bare ruthenium(0001), reaction Ru(acac)3 → Ru(acac)2* + acac* (Ru(acac)3 = tris(acetylacetonato)ruthenium) at a full inhibitor layer of acetic acid (bound by AcOH → C2H3O2* + ½ H2; 7.6 per nm²), less one molecule per cell,, 1.57 nm² cell, gas at 10 Pa
functional: transition-state theory on rev-vdW-DF2//r2SCAN+rVV10
remark: not checked against measurements; a surface atom is drawn up, over an unknown barrier; from a constrained structure, not a true saddle; with estimated vibrations
log10 of the rate constant of the reaction from the adsorbed state in s⁻¹ (250 °C): -53.6

amorphous HfO2 with 6.7 OH per nm², reaction O-[C6H12BO2]* + HfCl4 → O-HfCl3* + [C6H12BO2]Cl at a full inhibitor layer of pinacolborane (bound by HBpin + H* → BC6H12O2* + H2; 3.3 per nm²), less one molecule per cell,, 1.19 nm² cell, gas at 10 Pa
functional: transition-state theory on optB88-vdW//r2SCAN+rVV10
remark: not checked against measurements; one patch of a glass that a learned potential made; with estimated vibrations
log10 of the rate constant of the reaction from the adsorbed state in s⁻¹ (250 °C): 1.1